- Sr3PtGa3Ge2 (P-62m): DFT (PBEsol) (remark: without LO-TO splitting) highest phonon wavenumber at q = 0 (without LO–TO splitting) 187 cm^-1
- tetragonal Ti2NiAl intermetallic (#139): optPBE-vdW electronic DOS in a window of about ±0.2 eV centered on the Fermi energy 1.149 states/eV per atom
- tetragonal Cs3CdBr5 (cesium cadmium bromide) (#140), neutral cesium vacancy (11-fold site), supercell size: 36 atoms: GAM calculated maximum bandgap in the neighbourhood of the Fermi energy 3.052 eV, calculated ε(lowest unoccupied) − ε(highest occupied) 0.000 eV
- tetragonal Sr2AgCu3P4 (strontium silver copper phosphide) (#115), neutral copper vacancy (5-fold site), supercell size: 30 atoms: DFT-LDA electronic DOS in a window of about ±0.4 eV centered on the Fermi energy 0.371 states/eV per atom
- cubic Pd6BBi2(111) surface (#225), 4.8 Å thick film: r2SCAN meta-GGA (remark: doubtful) electronic DOS in a window of about ±0.2 eV centered on the Fermi energy 0.632 states/eV per atom
- rhombohedral CaHf4S8 (calcium hafnium sulfide) (#166), titanium substitutional on hafnium (site 1 of 2), 1 in every 8 substituted: r2SCAN+rVV10 substitutional energy 0.45 eV
- orthorhombic Bi12O6GeS11 (#35): r2SCAN meta-GGA highest spin magnetic moment among all atomic sites 0.674 Bohr magnetons
- Na2YAgI6 (R3), neutral O interstitial, 30-atom cell, from the pure elements: DFT-LDA (remark: doubtful: it includes the strain energy of another functional's geometry) formation enthalpy -1.34 eV
- monoclinic Sc2Te (scandium telluride) (#12): DFT-LDA (remark: doubtful: it includes the strain energy of another functional's geometry) enthalpy of formation -0.83 eV per atom
- orthorhombic ScPtAl intermetallic (#62): AM05 electronic DOS in a window of about ±0.4 eV centered on the Fermi energy 0.526 states/eV per atom
- tetragonal CoPt3 intermetallic (#139), zinc substitutional on cobalt, 1 in every 8 substituted: PBEsol+DMFT max. long-lived d moment (PM state) 1.609 Bohr magnetons, maximum equal-time d-shell moment 1.889 Bohr magnetons
- tetragonal CaLaAg4Si4 (calcium lanthanum silver silicide) (#123), germanium substitutional on silicon (site 1 of 2), 1 in every 16 substituted: r2SCAN meta-GGA electronic DOS in a window of about ±0.4 eV centered on the Fermi energy 0.267 states/eV per atom
- SrCaRhGa intermetallic, slab model of the (11-20) surface, film thickness ~11 Å, plane indexed on the ordered lattice, Sn replacing the outermost Ga atoms: r2SCAN meta-GGA electron work function 3.27 eV
- rhombohedral MgFeBi2O6 (magnesium iron bismuth oxide) (#146), arsenic substitutional on bismuth (site 2 of 2), 1 in every 8 substituted: r2SCAN meta-GGA (remark: doubtful: the cells may differ in a second way, such as a distortion that only some of them made, so their differences needn't come from the stated change) substitutional energy 0.27 eV
- monoclinic LiPoO2Br(001) surface (#11), 21.5 Å thick film: PET-MAD-S 1.6 (machine-learned potential) surface energy γ 0.75 J/m²
- ErAu2In (Fm-3m): DFT (PBEsol) highest spin magnetic moment among all atomic sites 2.548 Bohr magnetons